DFT results

Within DFT-r2SCAN, a (011̄5)-oriented surface of V₂NbC₂ in R3̄m is found to have a specific surface energy of 2.03 J/m^2.
Within DFT (LDA), a (211)-oriented surface of L12 Sn₃Pr is found to have a specific surface energy of 0.74 J/m^2.
Within DFT-r2SCAN, a (011)-oriented surface of Nb₂Y₅O₁₂ in P1̄ (remark: may be polar) is found to have a specific surface energy of 1.32 J/m^2.
Within DFT-r2SCAN, a (210)-oriented surface of Li₂BrCl in P4/mmm is found to have a specific surface energy of 0.21 J/m^2.